Calculated properties

Zn on Al's site next to Zn on Al's site in α-Al2O3 [R-3c] (in its lowest form at each charge) was studied in HSEsol (remark: its two charges lie on unlike sites or axes; not checked against measurements), where its (0/−1) thermodynamic transition level above the valence band edge equals 0.99 eV, its pressure coefficient of the (0/-1) charge transition level with respect to the valence band edge equals 2 meV/GPa and its pressure coefficient of the (0/-1) transition level relative to the conduction band, as depth below the CBM equals 48 meV/GPa. Within PBEsol on HSE06 geometries, a silicon–yttrium defect pair (Si_Hf–Y_Hf) in ferroelectric orthorhombic HfO₂ (charge 0, spin 1/2, about C1 symmetry, nucleus: Hf with 7 O at 1.99 to 2.24 Å, 1.99 Å from the atom with the most spin) (remark: a lower, rearranged state exists; the electron may be partly the host's own; the isotropic part lacks core polarization) is found to have an A_iso(¹⁷⁷Hf) of -18.5 MHz and an axial part (A∥ − A_iso)/2 of the ¹⁷⁷Hf hyperfine tensor of -0.42 MHz. S on C's site next to a vacancy of Si in 4H-SiC [P63mc] (4H polytype, charge 0, spin 1, on the hexagonal site of C and the hexagonal site of Si, about Cs symmetry) was studied in DFT-HSE06, where its total carbon spin population equals 1.90 electrons, its total sulfur spin population equals 0.02 electrons and its total silicon spin population equals 0.08 electrons. thermal ALD MoSi₂ grown on Si-terminated (10-11) hexagonal MoSi₂ with MoBr₄, SiCl₄ and H₂ dosed in that order (doses: 10 Pa for 2 s then 100 Pa for 10 s then 100 Pa for 10 s, with 5 s purges) was studied in a mean-field microkinetic model on rev-vdW-DF2 (worse than guessing on published processes) (remark: this model missed its lab check; growth from the precursor alone may be false; some by-products' volatility is assumed; saturation is unsure, as dense layers rebuild the surface; self-limited growth, off the film's composition), where its net Mo gain per ALD cycle at a substrate temperature of 300 °C equals 1.3 atoms/nm², its net Si gain per ALD cycle at a substrate temperature of 300 °C equals 0.00 atoms/nm², its net Mo gain per ALD cycle at a substrate temperature of 400 °C equals 2.4 atoms/nm² and its net Si gain per ALD cycle at a substrate temperature of 400 °C equals 0.039 atoms/nm². Within DFT-HSE06, a Si dangling bond (backed by three Si, a centre of the Pb family) near the interface of SiO₂ on Si(001) (0.9 Å into the Si from interface 1, total charge -1, reaction: Si-H + H in a bond of the channel → bare Si + H2) (remark: one path at one site in one model; the bonds that change differ from those named; this method missed its lab check) is found to have an E_a,rev of 0.54 eV. Within rev-vdW-DF2, the band of the Si-O stretch of OH bonded to Si (the lower in wavenumber of 2 such; one mode per cell) at the reacting site after the step O-H* + O-Hf(OH)3* → (O)2Hf(OH)2* + H2O (earlier: HfCl4 binds at O-H and loses Cl as HCl, then H2O replaces the grafted group's Cl with OH, releasing HCl (three times)) on amorphous SiO₂ slab bearing 4.1 OH per square nanometer of surface (slab model with a cell area of 1.5 nm²) (remark: not checked against measurements; one small patch, and a learned potential made the glass; the product may have lower forms) is found to have an IR band intensity per simulation cell (electric field along the surface normal) of 28 km/mol. A Ga atom (bonded to 5 O; 3.73 Å from the defect) at an O vacancy holding one H (charge -1; as H on metal; the missing O was bonded to 2 In, 1 Ga and 1 Zn; nearest metals In at 1.7 Å, Zn at 2.2 Å, Ga at 2.3 Å, In at 3.1 Å and Ga at 3.4 Å) in amorphous In-Ga-Zn oxide (In:Ga:Zn = 2:3:1) was studied in DFT-r2SCAN (remark: such values missed their lab check; a learned potential made the glass; it may ionize in a larger cell; metals trap two of the electrons, and in HSE06 such forms are almost never as stable as charge +1), where its C_Q(⁷¹Ga) equals 12.9 MHz and its electric field gradient asymmetry parameter equals 0.57. Within HSE06-D3//r2SCAN+rVV10, SiH(NMe2)3 adsorbed on a free monolayer of WSe2 (adsorbed without dissociation, 0.66/nm²) (remark: not checked against measurements) is found to have an E_slab+ads − E_slab − E_ads,free of -0.96 eV.